Calculated properties

Al2SeO6 (Pnnm) was studied in the study of doping limits (r2SCAN, against HSE06's band edges), where its p-type doping limit above the valence-band top equals 0.78 eV.
Cu2MgSiTeSe3 (Pmn2_1) was studied in the study of doping limits (r2SCAN+rVV10, against HSE06's band edges), where its p-type doping limit above the valence-band top equals -0.26 eV and its n-type doping limit below the conduction-band bottom equals 1.32 eV.
Ba2BiNbO6 (R-3) was studied in the study of doping limits (r2SCAN, against HSE06's band edges), where its p-type doping limit above the valence-band top equals 0.43 eV.
Pb2SbCl (R-3m) was studied in the study of doping limits (r2SCAN, against HSE06's band edges), where its p-type doping limit above the valence-band top equals -0.68 eV.
MgScAlO4 (C2/m) was studied in the study of doping limits (r2SCAN, against HSE06's band edges), where its p-type doping limit above the valence-band top equals 2.05 eV and its n-type doping limit below the conduction-band bottom equals 1.19 eV.
In4AlAs3Se3 (Pmm2) was studied in the study of doping limits (r2SCAN, against HSE06's band edges), where its p-type doping limit above the valence-band top equals 0.37 eV, its n-type doping limit below the conduction-band bottom equals -0.32 eV and its lower doping limit equals -0.32 eV.
CuGa5Se8 (C2) was studied in the study of doping limits (r2SCAN, against HSE06's band edges), where its p-type doping limit above the valence-band top equals 0.12 eV, its n-type doping limit below the conduction-band bottom equals 0.15 eV and its lower doping limit equals 0.12 eV.
SrGa2Te4 (I422) was studied in the study of doping limits (r2SCAN, against HSE06's band edges), where its p-type doping limit above the valence-band top equals 0.23 eV and its n-type doping limit below the conduction-band bottom equals -0.34 eV.
In2SeS2 (I4_1md) was studied in the study of doping limits (r2SCAN+rVV10, against HSE06's band edges), where its p-type doping limit above the valence-band top equals 0.47 eV.
Within the study of doping limits (r2SCAN, against HSE06's band edges), ZnAlON (Pca21) is found to have a p-type doping limit above the valence-band top of 1.98 eV.
Mg2ZnS3 (Cmc2_1) was studied in the study of doping limits (r2SCAN, against HSE06's band edges), where its p-type doping limit above the valence-band top equals 0.23 eV and its n-type doping limit below the conduction-band bottom equals 0.27 eV.
K2HfTe3 (P2_1/m) was studied in the study of doping limits (r2SCAN+rVV10, against HSE06's band edges), where its p-type doping limit above the valence-band top equals -0.40 eV and its n-type doping limit below the conduction-band bottom equals -0.49 eV.